BaCaHf2O6 in P4/mmm, on the lattice of BaPbHf2O6 by DFT (PBE) => lowest optical phonon at the zone centre (negative if imaginary) -128.6 cm⁻¹
CaSrSn2Se6 in P4/mmm by SevenNet-l3i5 (machine-learned potential) => lowest optical phonon at the zone centre (negative if imaginary) -125.3 cm⁻¹
ordered W0.5Mo0.5O3 in P4/nmm, (110) biaxial strain, ε = -0.5% by PET-MAD-S 1.6 (machine-learned potential) => lowest optical phonon at the zone centre (negative if imaginary) -188.4 cm⁻¹
MgN2 in I4/mmm by PET-OMAD-S (machine-learned potential) => lowest optical phonon at the zone centre (negative if imaginary) 233.3 cm⁻¹